First-principles data

Task: estimate the PET-OMat-S (machine-learned potential) result for In₅GaP₃As₃ in P31m, #157.
Answer: ΔHf -0.23 eV atom⁻¹

Q: What does DFT (PBE) give for h-tungsten(VI) oxide in P6/mmm, #191?
A: The ΔHf is -2.13 eV atom⁻¹.
In the lab, WO3 (monoclinic, P21/c) shows a formation enthalpy of -842.7 kJ/mol (298 K).